Calculated properties

| Formula | Space group | Theory | Remark | Formation energy referenced to the Imm2 phases of Ga2Al3PAs4 and Ga2Al3PSb4 [meV/atom] |
|---|---|---|---|---|
| ordered Ga0.4Al0.6P0.2Sb0.4As0.4 | No. 5 | HSE03 | doubtful: it includes the strain energy of another functional's geometry | 12.33 |